Calculated properties

With DFT (PBE), we obtain for TiWCN (space group P3m1, no. 156) (-2% strain applied along the [0001] axis) a total magnetic moment per atom of 0.18 Bohr magnetons per atom.

With DFT (PBE), we obtain for VPtTe$_4$ (space group P2/m, no. 10) (6 GPa) a total magnetic moment per atom of 0.27 Bohr magnetons per atom.

With DFT (PBEsol), we obtain for Pr$_2$AuO$_4$ (space group I4/mmm, no. 139) (lattice parameters set to La$_2$AuO$_4$ values) a total magnetic moment per atom of 0.55 Bohr magnetons per atom.

With DFT (PBEsol), we obtain for face-centered cubic Co (-0.5% equibiaxial strain in (110)) a total magnetic moment per atom of 1.66 Bohr magnetons per atom. As measured, unstrained Co (fcc, Fm-3m) has a saturation moment per atom of 1.7 μB (bulk phase value).

Calculations on TiCo (space group Pm$\bar{3}$m, no. 221) (4 GPa) with DFT (r2SCAN) (remark: doubtful) yield a total magnetic moment per atom of 0.45 Bohr magnetons per atom.

Calculations on Rb$_2$FeAs$_2$O$_7$ (space group Cc, no. 9) with DFT (r2SCAN) yield a total magnetic moment per atom of 0.00 Bohr magnetons per atom.

With DFT (PBEsol), we obtain for a two-dimensional crystal of VSnSe$_4$ (in-plane strain: -1.6%, biaxial) (remark: doubtful) a total magnetic moment per atom of 0.00 Bohr magnetons per atom.

Calculations on Pt$_3$V$_4$O$_{13}$ (space group R3m, no. 160) with DFT (r2SCAN) yield a total magnetic moment per atom of 0.03 Bohr magnetons per atom.